Calculations on NbTaTiN3 (space group I4mm) (keeping the TiTaNbC3 lattice) with GGA-PBEsol yield a mean distance to the nearest neighbour of 2.157 Å and a mean distance from the N site to its 6 nearest neighbours of 2.202 Å.
Calculations on ordered W0.5Mo0.5N (space group Imm2) (under uniaxial strain of +1% in the [100] direction, other dimensions fixed) with r²SCAN yield a mean distance to the nearest neighbour of 2.169 Å, a shortest distance from Mo to its first shell of neighbours of 2.169 Å and a longest distance from Mo to its first shell of neighbours of 2.222 Å.
Calculations on PtCo3GeSi3 (space group R3) (+1.5% biaxial strain in (11-20), no Poisson relaxation) with GGA-PBE yield a mean distance to the nearest neighbour of 2.383 Å, a shortest distance from Si to its first shell of neighbours of 2.361 Å and a longest distance from Si to its first shell of neighbours of 3.065 Å.
Calculations on tetragonal PTO (space group P4mm) (+1.5% biaxial strain in (100), no Poisson relaxation) with GGA-PBEsol yield a mean distance to the nearest neighbour of 1.996 Å, a shortest distance from Ti to its first shell of neighbours of 1.760 Å and a longest distance from Ti to its first shell of neighbours of 2.001 Å.
With GGA-PBEsol, we obtain for GaPdCo6N2 (space group P4/mmm) (strained +3% in shear between [110] and [001]) a mean distance to the nearest neighbour of 1.999 Å, a shortest distance from Ga to its first shell of neighbours of 2.539 Å and a longest distance from Ga to its first shell of neighbours of 2.624 Å.
Calculations on a free-standing 2D crystal of ZrHfSeS3O2 (biaxial in-plane strain ε = -1%) with GGA-PBE yield a mean distance to the nearest neighbour of 2.118 Å, a height between the outermost atoms of 6.319 Å, a shortest distance from Se to its first shell of neighbours of 1.917 Å and a longest distance from Se to its first shell of neighbours of 1.917 Å.
With GGA-PBEsol, we obtain for Sb2AlP2As (space group P3m1) (keeping the In2AlP2As lattice) a mean distance to the nearest neighbour of 2.590 Å and a mean distance from the Sb site to its 4 nearest neighbours of 2.726 Å.
With rev-vdW-DF2, we obtain for CdSn3O4 (space group Cm) (keeping the Sn3GeO4 lattice) a mean distance to the nearest neighbour of 2.175 Å and a mean distance from the Cd site to its 2 nearest neighbours of 2.271 Å.
Calculations on GaAlNAs (space group P3m1) (on the lattice of GaAlNP) with GGA-PBEsol yield a mean distance to the nearest neighbour of 2.022 Å and a mean distance from the As site to its 4 nearest neighbours of 2.324 Å.
Calculations on GaAs (space group P63mc) (on the lattice of GaP) with GGA-PBE yield a mean distance to the nearest neighbour of 2.382 Å and a mean distance from the As site to its 4 nearest neighbours of 2.384 Å.
Calculations on a sheet of MoO2 (+2% biaxial strain in its plane) with GGA-PBEsol yield a mean distance to the nearest neighbour of 2.039 Å, a height between the outermost atoms of 2.406 Å, a shortest distance from O to its first shell of neighbours of 2.039 Å and a longest distance from O to its first shell of neighbours of 2.039 Å.
Calculations on hcp elemental silver (-3.6% biaxial strain in (0001), no Poisson relaxation) with GGA-PBE yield a mean distance to the nearest neighbour of 2.825 Å, a shortest distance from Ag to its first shell of neighbours of 2.825 Å and a longest distance from Ag to its first shell of neighbours of 2.902 Å.
With rev-vdW-DF2, we obtain for PtSiCSn (space group P3m1) (on the lattice of PbSiCSn) a mean distance to the nearest neighbour of 2.142 Å and a mean distance from the Pt site to its first shell of neighbours of 2.897 Å.
With GGA-PBE, we obtain for LaTiO3 (lanthanum titanium trioxide) (space group P3m1) (keeping the LaLuO3 lattice) a mean distance to the nearest neighbour of 2.159 Å and a mean distance from the Ti site to its 4 nearest neighbours of 2.103 Å.
With GGA-PBEsol, we obtain for ordered Cs0.5Rb0.5BaCl3 (space group P4/mmm) (keeping the CsRbPb2Cl6 lattice) a mean distance to the nearest neighbour of 3.025 Å and a mean distance from the Ba site to its 6 nearest neighbours of 2.810 Å.
With GGA-PBE, we obtain for Ni2SiAs (space group Pmn21) (on the lattice of Ni2GaAs) a mean distance to the nearest neighbour of 2.361 Å and a mean distance from the Si site to its 8 nearest neighbours of 2.513 Å.
With r²SCAN, we obtain for NbTaO5 (space group Pmm2) (strained +1.12% in shear between [100] and [001]) a mean distance to the nearest neighbour of 1.879 Å, a shortest distance from Ta to its first shell of neighbours of 1.849 Å and a longest distance from Ta to its first shell of neighbours of 2.198 Å.
With GGA-PBE, we obtain for Ta3Se4 (space group C2/m) (on the lattice of Ta3Te4) a mean distance to the nearest neighbour of 2.648 Å and a mean distance from the Se site to its first shell of neighbours of 2.825 Å.
Calculations on SnBaN2C2S2Cl2 (space group Pm) (+1.6% biaxial strain in (001), no Poisson relaxation) with GGA-PBEsol yield a mean distance to the nearest neighbour of 1.905 Å, a shortest distance from Sn to its first shell of neighbours of 2.604 Å and a longest distance from Sn to its first shell of neighbours of 2.978 Å.
Calculations on a free-standing 2D crystal of NiO (nickel(II) oxide) (εyy = +2.4%, other strain components zero, y in-plane and ⊥ shortest lattice vector) with GGA-PBEsol yield a mean distance to the nearest neighbour of 1.887 Å, a height between the outermost atoms of 0.001 Å, a shortest distance from O to its first shell of neighbours of 1.887 Å and a longest distance from O to its first shell of neighbours of 1.932 Å.
Calculations on WHfO5 (space group Pm) (under uniaxial strain of +2.25% in the [100] direction, other dimensions fixed) with GGA-PBE yield a mean distance to the nearest neighbour of 1.906 Å, a shortest distance from Hf to its first shell of neighbours of 1.972 Å and a longest distance from Hf to its first shell of neighbours of 2.244 Å.
Calculations on RuCo (space group Pm-3m) (keeping the CoFe lattice) with GGA-PBEsol yield a mean distance to the nearest neighbour of 2.423 Å and a mean distance from the Ru site to its 8 nearest neighbours of 2.423 Å.
Calculations on rock-salt NaBr (space group Fm-3m) (+2.4% biaxial strain in the (001) plane, other dimensions held) with GGA-PBE yield a mean distance to the nearest neighbour of 3.011 Å, a shortest distance from Na to its first shell of neighbours of 3.011 Å and a longest distance from Na to its first shell of neighbours of 3.083 Å.
Calculations on AgMo (space group P4/nmm) (keeping the ZrAg lattice) with GGA-PBE yield a mean distance to the nearest neighbour of 2.824 Å and a mean distance from the Mo site to its 14 nearest neighbours of 3.136 Å.
With PBE+D3(BJ), we obtain for 3R-MoSe2 (space group R3m) (-3% biaxial strain in the (0001) plane, other dimensions held) a mean distance to the nearest neighbour of 2.508 Å, a shortest distance from Se to its first shell of neighbours of 2.507 Å and a longest distance from Se to its first shell of neighbours of 2.509 Å.
With GGA-PBE, we obtain for a sheet of NbS2 a mean distance to the nearest neighbour of 2.483 Å, a height between the outermost atoms of 3.076 Å, a lattice constant a of 3.377 Å and a mean distance from the S site to its 3 nearest neighbours of 2.483 Å.
With r²SCAN, we obtain for Hf5Ge3 (space group P63/mcm) (-1.5% biaxial strain in the (10-10) plane, other dimensions held) a mean distance to the nearest neighbour of 2.699 Å, a shortest distance from Hf to its first shell of neighbours of 2.685 Å and a longest distance from Hf to its first shell of neighbours of 3.477 Å.
With GGA-PBEsol, we obtain for a free-standing 2D crystal of MoSSe (biaxial in-plane strain ε = -2%) a mean distance to the nearest neighbour of 2.423 Å, a height between the outermost atoms of 3.272 Å, a shortest distance from Se to its first shell of neighbours of 2.502 Å and a longest distance from Se to its first shell of neighbours of 2.502 Å.
Calculations on MgZnO2 (space group C2/m) (-3.6% uniaxial strain along [100], other dimensions held) with GGA-PBEsol yield a mean distance to the nearest neighbour of 2.084 Å, a shortest distance from O to its first shell of neighbours of 2.076 Å and a longest distance from O to its first shell of neighbours of 2.132 Å.
With GGA-PBE, we obtain for ordered LiGa0.5Al0.5Ge (space group R3m) (strained +3.6% in shear between [11-20] and [0001]) a mean distance to the nearest neighbour of 2.597 Å, a shortest distance from Al to its first shell of neighbours of 2.591 Å and a longest distance from Al to its first shell of neighbours of 2.631 Å.
Calculations on InAgOTe (space group P3m1) (keeping the AgInOSe lattice) with GGA-PBE yield a mean distance to the nearest neighbour of 2.340 Å and a mean distance from the Te site to its 4 nearest neighbours of 2.741 Å.
Calculations on Mo2NbZr3N6 (space group Cm) (+1% biaxial strain in (010), no Poisson relaxation) with r²SCAN yield a mean distance to the nearest neighbour of 2.212 Å, a shortest distance from Mo to its first shell of neighbours of 2.214 Å and a longest distance from Mo to its first shell of neighbours of 2.394 Å.